First-principles data

At the r2SCAN+rVV10 on rescaled PBEsol geometries level, the (775) surface plane of Co (cobalt metal) (space group No. 225) (vicinal to (111), no surface reconstruction) (remark: not checked against measurements) shows a work function of 4.95 eV. Measurements on Co (fcc, Fm-3m) find a work function of 5 eV.